Calculated properties

Compound	Case	Theory	Remark	Initial-state O 1s binding-energy shift (relative to its element's mean in the defect-free film) [eV]	Initial-state O 1s binding-energy shift (relative to the same atom without the defect) [eV]
a-InGaZnO₄ at a low density of 5.24 g/cm³	O atom (bonded to 1 In, 1 Ga and 1 Zn; 3.74 Å from the defect) (the higher in shift of 2 such) at an O vacancy holding one H (charge +1; as H on metal; the missing O was bonded to 1 Ga and 2 Zn; nearest metals Ga at 1.9 Å, Zn at 2.1 Å, Zn at 2.2 Å, Zn at 3.0 Å and Ga at 3.0 Å)	r2SCAN meta-GGA	not checked against measurements; a learned potential made the glass; includes a lasting rearrangement of the glass; without the cell's charged background, about 0.2 eV higher per unit of positive charge; with the core hole its sign may differ	0.26	0.35